We ran r2SCAN+rVV10 on scandium and vanadium co-doped ZrO2, monoclinic P21/c polymorph, 3.12% and 3.12% of cation sites respectively (stress-free, one quasi-random Zr30ScVO64 cell) (remark: not checked against measurements) and found that its energy above the polar orthorhombic phase (Pca2_1) is -30.2 meV per formula unit.
We ran DFT-LDA on tetragonal (P42/nmc) Hf0.5Zr0.5O2 with La on 12.5% of the cation sites and W on 6.25% of the cation sites (stress-free, one quasi-random Hf13Zr13La4W2O64 cell) (remark: the same calculation in r2SCAN+rVV10 missed its lab check; the tetragonal cell is distorted, and is tetragonal only on average) and found that its energy above the polar orthorhombic phase (Pca2_1) is -34.4 meV per formula unit.